Q: What does binary-encounter-Bethe (BEB) theory on Hartree-Fock orbitals with an ωB97M-V threshold give for gaseous AlH(OSiH3) (name: hydrido(siloxo)aluminium) (remark: this method missed its lab check)?
A: The peak total electron-impact ionization cross section is 8.87 Å².

Q: What does HSE06 give for a Pd-for-Al substitution in w-AlN (charge -2, spin 1/2, about Cs symmetry, nucleus: Al with 4 N at 1.82 to 1.91 Å, 3.11 Å from the atom with the most spin, mean of 2 alike)?
A: The quadrupole coupling eQVzz/h of ²⁷Al is -5.52 MHz, the field-gradient asymmetry η is 0.17, the net spin on the atom (in its Voronoi cell) is 0.007 electrons and the net d spin on the atom (in its PAW sphere) is 0.002 electrons.

Task: estimate the r²SCAN result for a Te-for-O substitution in monoclinic Ga₂O₃ (+2 charge state, on the oxygen site with 3 gallium neighbors between 1.84 and 1.94 Å) (remark: such values missed their lab check, which had only other elements).
Answer: initial-state Ga 2p binding-energy shift from the perfect crystal (one atom 4.3 Å from the defect's centre) 1.04 eV

Q: What does r2SCAN+rVV10 give for a shorted capacitor of monoclinic (P21/c) ZrO2 (001) between Rh(110) electrodes (8 cation planes thick, clamped to the polar phase's lattice, twofold axis a along the polar phase's long axis, fcc Rh strained to fit the film, abrupt single-domain model) (remark: not checked against measurements)?
A: The energy relative to the same capacitor with a polar film is -32 meV per formula unit and the part of the energy relative to the polar capacitor that comes from the two interfaces and the field is -0.02 J/m².

Q: What does r2SCAN with HSE06 band edges give for an Ir-for-Al substitution in ordered Ga₀.₈₇₅Al₀.₁₂₅As [#216] (ordered alloy, under the most favorable growth conditions for the defect, Δμ_Ir = -1.11 eV and Δμ_Al = -0.96 eV relative to the elemental phases) (remark: not checked against measurements)?
A: The formation energy with Fermi level at valence band top (charge +2) is 2.11 eV, the formation energy with Fermi level at valence band top (charge -1) is 3.91 eV and the formation energy with Fermi level at valence band top (charge -2) is 5.39 eV.

Q: What does binary-encounter-Bethe (BEB) theory on G0W0 levels//ωB97X-D3(BJ) give for gaseous GaMeBr2 (name: dibromo(methyl)gallium) (remark: not checked against measurements)?
A: The electron energy at the peak of the ionization cross section is 66 eV.

Q: What does HSE06 give for an O vacancy (charge +1; the missing O was bonded to 2 In and 2 Zn; nearest metals Zn at 2.1 Å, In at 2.1 Å, Zn at 2.2 Å, In at 2.3 Å and Ga at 3.7 Å) in a-InGaZnO (In:Ga:Zn = 5:1:6) (remark: not checked against measurements; a learned potential made the glass; the structure isn't a minimum in HSE06; it may ionize in a larger cell)?
A: The energy relative to the mean of the two neighbouring charge states (positive if this form is never stable) is 0.58 eV.

Task: estimate the G0W0@ωB97X-D3(BJ)//ωB97X-D3(BJ) result for gaseous Mo(NtBu)H (name: (tert-butylimido)hydridomolybdenum) (remark: not checked against measurements).
Answer: binding energy of occupied level 19 (counted from the highest, with levels of like energy grouped) 26.7 eV

Task: estimate the r²SCAN result for the Ge dangling bond backed by Si_2Ge, with added Cl, in the interface region of SiO₂ on a strain-relaxed Si₀.₅Ge₀.₅(001) substrate (1.4 Å from interface 1 on the Si₀.₅Ge₀.₅ side) (remark: one site in one model; the site was built around H, so may be tight; a lower structure may be missing; not checked against measurements).
Answer: passivation reaction energy (negative if exothermic) exchanging atoms with Cl2 molecules (Fermi level at mid-gap of Si0.5Ge0.5) -1.67 eV and passivation reaction energy (negative if exothermic) from HCl, releasing 1/2 H2 (Fermi level at mid-gap of Si0.5Ge0.5) -0.70 eV

Task: estimate the r2SCAN+rVV10 result for the band of the rock of AsH2 bonded to Si (one mode per cell) at the reacting site after the step AsH3(g) → AsH2* + H* (at the two atoms of one dimer (bare Si and bare Si)) on clean Si₀.₅Ge₀.₅(001)-2×1 (lateral cell size 2.5 nm²) (remark: not checked against measurements; the product may have lower forms).
Answer: infrared intensity (per cell, field normal to the surface) 2.4 km/mol

Q: What does r2SCAN+rVV10 give for the band of the O-H stretch of hydrogen-bonded OH bonded to two Zn (one mode per cell) at the reacting site after the step O-H* + AlMe3 → O-AlMe2* + CH4 on amorphous InGaZnO4 with 6.9 OH per nm² (1.2 nm² cell) (remark: such values missed their lab check in r2SCAN+rVV10; one small patch, and a learned potential made the glass; the product may have lower forms; rough for a hydrogen-bonded group)?
A: The anharmonic wavenumber (Morse estimate) is 3374 cm-1.

Q: What does binary-encounter-Bethe (BEB) theory on Hartree-Fock orbitals with an ωB97M-V threshold give for gaseous Ni(O2CH)2 (name: bis(formato)nickel) (remark: not checked against measurements; a ground state's spin is unsure)?
A: The electron-impact ionization rate coefficient (Maxwellian electrons, kT = 2 eV) is 6.7e-17 m³/s, the electron-impact ionization rate coefficient (Maxwellian electrons, kT = 3 eV) is 8.2e-16 m³/s and the electron-impact ionization rate coefficient (Maxwellian electrons, kT = 5 eV) is 7.5e-15 m³/s.

Task: estimate the r2SCAN+rVV10 result for a 6-atom Ti cluster on bare rutile TiO2(110) (lowest flat-lying form) (remark: depends on the slab's thickness; the flat form isn't level).
Answer: shortest Ti-Ti distance within the cluster 2.56 Å, shortest distance to a surface O atom 1.81 Å, net Bader charge on the cluster 5.07 e, net Hirshfeld spin moment on the cluster 1.5 μB and adhesion energy against the free cluster frozen in this shape (positive if bound) 17.22 eV

Q: What does r2SCAN on HSE06 geometries give for Sc on Hf's site next to Y on Hf's site in monoclinic HfO2 [P21/c] (charge -1, spin 1/2, about C1 symmetry, nucleus: O with 2 Hf at 2.03 to 2.12 Å and 1 Sc at 2.06 Å, 2.8 Å from the atom with the most spin) (remark: this charge is never the stable one; in a test radical the isotropic part was over 25% off the all-electron value)?
A: The isotropic ¹⁷O hyperfine coupling a is -11.4 MHz and the axial ¹⁷O hyperfine coupling b (A∥ = a + 2b) is -11.2 MHz.

Q: What does r2SCAN on HSE06 geometries give for Pd on Zn's site in wurtzite ZnO [P63mc] (charge +1, spin 3/2, about C3v symmetry, nucleus: O with 4 Zn at 1.96 to 1.97 Å, 5.0 Å from the atom with the most spin, mean of 3 alike)?
A: The quadrupole coupling eQVzz/h of ¹⁷O is -0.20 MHz and the net spin on the atom (in its Voronoi cell) is 0.009 electrons.

Task: estimate the r2SCAN+rVV10 result for TaF₅ adsorbed on TiN(111) with a full monolayer of NH at the next N lattice sites (molecular adsorption, coverage 1.08 nm⁻²) (remark: an idealized termination).
Answer: deformation energy of the surface 1.19 eV, deformation energy of the adsorbate 1.25 eV, interaction energy of the deformed adsorbate and surface -3.83 eV, nonlocal dispersion term of the adsorption energy -0.40 eV, zero-point energy change on adsorption 0.01 eV and highest harmonic wavenumber of the adsorbate 691 cm-1

Task: estimate the PBEsol result for the band of the skeletal bend at C bonded to three C and Ru (the higher in wavenumber of 2 such; 2 modes per cell) at the reacting site after the step Si-H* + Ru(EtCp)(dmpd) → Si-Ru(EtCp)* + Hdmpd (dmpd = 2,4-dimethylpentadienyl) on Si(100)-(2×1), with one H on each dimer atom (1.2 nm² cell) (remark: the product may have lower forms).
Answer: harmonic wavenumber (intensity-weighted mean) 607 cm-1

Task: estimate the harmonic transition-state theory on r2SCAN+rVV10//rev-vdW-DF2 result for the reaction Ni(CH2CHCH2)(Cp)* → Ni(CH2CCH2)(Cp)* + H* on Ni-terminated δ-Ni2Si(100) (axes b < a < c) precovered with 3.8 Cl per nm² (1.05 nm² cell) (remark: the same calculation in rev-vdW-DF2 missed its lab check on clean surfaces' barriers; the layer rearranges into a higher form than its reference, and a lower one may exist; may be too fast, as any rise to the separated fragments isn't counted).
Answer: log10 of the forward rate constant in s⁻¹ (200 °C) -0.6, log10 of the forward rate constant in s⁻¹ (300 °C) 1.8, log10 of the forward rate constant in s⁻¹ (400 °C) 3.5 and log10 of the reaction probability per collision from the gas (300 °C, if the layer doesn't block it) 0.0

Q: What does r2SCAN with a full core hole give for an O atom (of a hydroxyl; neighbours In at 2.16 Å (which has 5 O), In at 2.36 Å (6 O); H at 0.976 Å; 0.98 Å from the defect) at interstitial H (charge +1; as a hydroxyl; nearest metals In at 2.6 Å, In at 2.6 Å, In at 3.0 Å, In at 3.4 Å and In at 3.4 Å) in amorphous In-Ga oxide (In:Ga = 1:1) (remark: such values missed their lab check; a learned potential made the glass)?
A: The shift of the onset of the O K-edge absorption (relative to the same atom without the defect) is 2.17 eV and the shift of the centroid of the O K-edge absorption (relative to the same atom without the defect) is 0.61 eV.

Q: What does HSE06 give for a Ge vacancy near the interface in a HfO₂/SiO₂/Si₀.₇₅Ge₀.₂₅(001) stack, Si₀.₇₅Ge₀.₂₅ strained to Si (at 4.5 Å into Si₀.₇₅Ge₀.₂₅ off interface 4, the Si₀.₇₅Ge₀.₂₅ (001) lower face bordering SiO₂, with bonds to 1 Ge and 3 Si) (remark: one site in one model; a nearby site is lower; a lower state of another sort isn't counted; not converged with the cell's size; this method missed its lab check)?
A: The vertical level above valence band of Si0.75Ge0.25 (charge 0 to -1) is 0.61 eV, the relaxation energy after the vertical transition (charge 0 to -1) is 0.19 eV, the vertical level above valence band of Si0.75Ge0.25 (charge -1 to 0) is 0.23 eV, the relaxation energy after the vertical transition (charge -1 to 0) is 0.19 eV and the mass-weighted displacement ΔQ between the charge states (0/-1) is 2.6 amu^½ Å.

Q: What does LAK on r2SCAN geometries give for an In atom (bonded to 4 O; 3.52 Å from the defect) at interstitial H (charge +1; as a hydroxyl; nearest metals Ga at 2.5 Å, Ga at 2.6 Å, In at 2.8 Å, Ga at 2.8 Å and Ga at 2.8 Å) in amorphous indium gallium oxide with an atomic In:Ga ratio of 1:5 (remark: such values missed their lab check, which had only other elements; a learned potential made the glass; includes a lasting rearrangement of the glass; the sign means little, as η is near 1)?
A: The quadrupole coupling C_Q of ¹¹⁵In is 229 MHz.

Q: What does ωB97M-V//ωB97X-D3(BJ) give for gaseous Nb(SiMe3)F4 (name: tetrafluoro(trimethylsilyl)niobium)?
A: The share of the orbital emptied by vertical ionization that lies outside the free atoms' occupied shells is 6 % and the root-mean-square radius of the orbital emptied by vertical ionization is 1.9 Å.

Task: estimate the PBEsol on rescaled r2SCAN geometries result for one fluorine atom introduced into the amorphous W₄N structure (single-cell value without ZPE, topmost saddle of the optimal percolation path, neighbors W (2.05 Å), W (2.07 Å), W (2.50 Å)) (remark: not checked against measurements; an unconverged hop may be higher; for H in metallic glasses such barriers are mostly above the measured ones; a learned potential made the glass).
Answer: activation energy of permeation (per atom, from F2 gas) 0.68 eV

Q: What does rev-vdW-DF2//r2SCAN+rVV10 give for the etch step (*Ge)2(*GeH)Ge(SH) + HBr(g) → (*Ge)2(*GeH)GeBr + H2S(g) (HBr replacing SH) on (2×1)-reconstructed Ge(100) surface with one SH/H pair on every dimer and all SH on the same side of the row (the Ge whose 2.27 Å bond is severed, initially bonded to S (2.27 Å) and Ge (2.45, 2.46, 2.51 Å), simulation cell of 1.28 nm²) (remark: not checked against measurements)?
A: The adsorption energy before reaction (negative if bound) is -0.39 eV, the reaction energy (from the separated reactants to the separated products) is -0.36 eV, the reaction energy (from the separated reactants to the adsorbed products, before desorption) is -0.56 eV and the desorption energy of the gaseous product is 0.20 eV.

Q: What does PBEsol ΔSCF on r2SCAN+rVV10 geometries give for a C atom (in C4H12N2Zr; bonded to 3 H and N; one of 4 alike) of the adsorbed product of the step O-H* + O-Zr(NMe2)3* → (O)2Zr(NMe2)2* + HNMe2 (earlier: Zr(NMe2)4 binds at O-H and loses NMe2 as HNMe2) on amorphous SiO2 with 4.1 OH per nm² (coverage 0.69 per nm²) (remark: not checked against measurements; one small patch, and a learned potential made the glass; the surface is metastable, as it has a lower form; the product may have lower forms)?
A: The core-level C 1s binding-energy shift (relative to C bonded to 3 H and N in gaseous Zr(NMe2)4, a mean over 8 such atoms) is 0.26 eV.

Q: What does r2SCAN with half a core hole give for an O atom (of a hydroxyl; neighbours Ga at 2.04 Å (which has 5 O), Zn at 2.17 Å (6 O), In at 2.36 Å (5 O); H at 0.972 Å; 0.97 Å from the defect) at interstitial H (charge +1; as a hydroxyl; nearest metals Ga at 2.5 Å, In at 2.5 Å, Ga at 2.8 Å, Zn at 2.9 Å and In at 2.9 Å) in a-InGaZnO (In:Ga:Zn = 2:1:3) (spectrum broadened by 1 eV, photon energies calibrated using the experimental ZnO peak) (remark: not checked against measurements; a learned potential made the glass)?
A: The peak cross-section of the O K-edge absorption (1st of 3 peaks) is 0.67 Mb, the peak cross-section of the O K-edge absorption (2nd of 3 peaks) is 1.33 Mb and the peak cross-section of the O K-edge absorption (3rd of 3 peaks) is 0.91 Mb.

Task: estimate the r²SCAN result for V_O defect in the interface region of GeO₂ on Ge(110) (4.4 Å from interface 1 on the amorphous GeO₂ side, bonded to 2 Ge atoms, EF at the valence-band top of Ge, relative to molecular O₂) (remark: one site in one model; not checked against measurements).
Answer: formation energy (charge +2) 4.44 eV, formation energy (charge +1) 4.31 eV and formation energy (charge 0) 3.01 eV

Q: What does RPBE give for KTaO₃ [#221] (Pm-3m perovskite, shear plane (001), shear direction [110], all other stresses zero) (remark: not checked against measurements; in r2SCAN an instability sets in before the peak)?
A: The engineering shear strain at the peak stress is 38.5 %.

Task: estimate the r²SCAN result for bulk InSb (F-43m) in which 3.12% of the indium sites are occupied by tin (impurity density 4.5×10²⁰ cm⁻³) (periodic doping, neutral charge state, lattice vectors held at pristine r2SCAN+rVV10 values, SOC off) (remark: the same calculation in HSE06 missed its lab check; the sampled k-points may miss some valleys).
Answer: optical effective mass of the electrons 0.178 m_e and unscreened plasma energy 1.87 eV

Task: estimate the r²SCAN result for chromium at the [1-10] tilt Σ3 (111) symmetric coincidence-site-lattice grain boundary in BCC Mo (one solute per 0.69 nm² of GB, occupying the most loosely packed Mo site) (remark: this method missed its lab check).
Answer: segregation energy from a substitutional site in bulk Mo (negative if bound) -0.21 eV

Q: What does PBE0-D3(BJ)/SMD//B3LYP-D4 give for the aqueous cleavage of the In-As bond of In(OH)2(H2O)-AsH2 (a cluster model of InAs) by acid hydrolysis with H3O⁺ (2 further explicit waters, etchant at 1 mol/L, hydrolysis) (remark: this method missed its lab check; the metal has fewer neighbors than in many solids, so may react far more easily than its film; the metal may hold too few waters; ωB97M-V's barriers on metals are below measured ones)?
A: The Gibbs energy barrier at 25 °C (largest rise from the reactants or any minimum reached first) is 86.5 kJ/mol and the log10 of the Eyring rate per bond in s⁻¹ (25 °C, 1 mol/L of etchant) is -2.4.

Task: estimate the optB88-vdW//rev-vdW-DF2 result for NO adsorbed on Rh(111) precovered with 9.9 O per nm² (1.01 nm² cell) (remark: the same calculation in rev-vdW-DF2 missed its lab check on clean surfaces; the layer rearranges into a higher form than its reference, and a lower one may exist; the search may have missed a lower arrangement of the layer).
Answer: adsorption energy (negative if bound) -1.64 eV and change in adsorption energy from the clean surface (positive if weaker) 0.96 eV